First-principles data

Ga substituting for Pt in Pt2NiAl3 (P-4m2) (1 in 8) was studied in BEEF-vdW, where its DOS within ~0.4 eV of EF equals 0.528 states/eV per atom.
Within GGA-PBEsol, ZnCd3STe3 (R3m, no. 160) (remark: doubtful: the gap is so narrow that the bands may be inverted) is found to have an effective mass of electrons of 0.06 m_0.
Gallium on a lattice site in hcp aluminum (1/48 substitution) was studied in r²SCAN, where its DOS within ~0.4 eV of EF equals 0.403 states/eV per atom.
Within GGA-PBEsol, the (11-20) surface of SrPdP (P63/mmc) (4.1 Å film) is found to have a surface energy of 1.13 J/m^2.
Within r²SCAN, CuAlF6 (R-3) (remark: doubtful) is found to have an effective mass of electrons of 6.19 m_0.
a (101)-oriented Zn2Ni3W surface (P4/mmm, no. 123) (10.3 Å thick film) was studied in r2SCAN+SOC (remark: doubtful: it includes the strain energy of another functional's geometry), where its surface energy equals 2.41 J/m^2.
Within HISS+SOC, a (110)-oriented WVNbTa surface (F-43m, no. 216) (9.0 Å thick film) (remark: doubtful: it includes the strain energy of another functional's geometry) is found to have a surface energy of 2.83 J/m^2.
A substitutional platinum impurity at the titanium site (6-fold site) in titanium monoxide (P-62m, no. 189) (1/18 substitution) was studied in HSE, where its DOS within ~0.4 eV of EF equals 0.152 states/eV per atom.
a (100)-oriented In5PAs4 surface (Imm2, no. 44) (8.6 Å thick film) was studied in HSE, where its conduction band minimum below the vacuum level equals 3.82 eV.
Neutral antisite germanium on the gold sublattice in Zn2AuCaGe (I4mm, no. 107) (25-atom cell, μi = μi(pure element)) was studied in PET-MAD-S 1.6 (machine-learned potential), where its ΔEf equals 0.45 eV.
Within PET-OMat-S (machine-learned potential), La5Ag4 (C2/m) is found to have a VRH shear modulus G of 11.26 GPa, a Young's modulus (Voigt–Reuss–Hill average) of 30.89 GPa, a νH of 0.371, a longitudinal acoustic velocity (polycrystalline average) of 2.833 km/s, a transverse elastic wave velocity in the polycrystal of 1.281 km/s and a θD^el of 138.0 K.
Within PET-OMAD-S (machine-learned potential), a neutral vacant indium site in Al3GaIn2Sb6 (P1, no. 1) (36-atom cell, μi = μi(pure element)) is found to have a ΔEf of 2.22 eV.
Within PET-MAD-S 1.6+D3(BJ) (machine-learned potential), a neutral Sr vacancy in SrRh2P2 (P3221) (30-atom cell, from the pure elements) is found to have a ΔEf of 3.81 eV.
Within HISS+SOC, a (100)-oriented Bi4Ni surface (P4/nbm, no. 125) (9.7 Å thick film) is found to have a DOS within ~0.2 eV of EF of 0.417 states/eV per atom.
a (10-11)-oriented GaIn2Sr4 surface (R-3m, no. 166) (4.8 Å thick film) was studied in r²SCAN, where its surface energy equals 0.62 J/m^2.
CsRbNbVN4 (F-43m) was studied in GGA-PBEsol (remark: doubtful), where its hole eff. mass (directional harmonic avg.) equals 0.363 m_0.
Pb5S3Se2 (I4/mmm, no. 139) was studied in HSE, where its mean atomic volume equals 27.7 Å³/atom.
Within GGA-PBEsol, CoIrTiSi (F-43m, no. 216) (remark: not the ground state) is found to have a DOS within ~0.4 eV of EF of 0.498 states/eV per atom, a spin polarization around the Fermi energy of -15.81 % and a largest on-site spin moment of 1.434 μ_B.
The (101) surface of Y5PdIn4 (P4/mmm) (13.8 Å film) was studied in HSEsol, where its work function equals 3.66 eV.
Within GGA-PBEsol, a (11-20)-oriented GdBaO2 surface (R-3m, no. 166) (7.1 Å thick film) is found to have a surface energy of 1.07 J/m^2.
Within PET-OMAD-S (machine-learned potential), Sn2Pb2TeSe3 (Cm, no. 8) (remark: doubtful: it includes the strain energy of another functional's geometry) is found to have a mixing enthalpy with respect to P21/m PbSnSe2 and P21/m PbSnTe2 of 27.28 meV per atom.
Within BLYP, a neutral vacant scandium site (site 3 of 3) in ZrSc5Sb6 (C2/m, no. 12) (48-atom cell, μi = μi(pure element)) (remark: doubtful: it includes the strain energy of another functional's geometry) is found to have a ΔEf of 2.22 eV.
Within GGA-PBEsol, GdCo9Si2 (I41/amd) is found to have a DOS within ~0.4 eV of EF of 1.238 states/eV per atom, a spin polarization around the Fermi energy of -37.67 %, a VRH shear modulus G of 90.61 GPa, a Young's modulus (Voigt–Reuss–Hill average) of 235.9 GPa, an elastic constant C11 of 322.4 GPa and an elastic constant C12 of 145.3 GPa.
a (10-10)-oriented NaKRbSb surface (P-3m1, no. 164) (9.7 Å thick film) was studied in HSE, where its calculated electronic band gap equals 0.42 eV.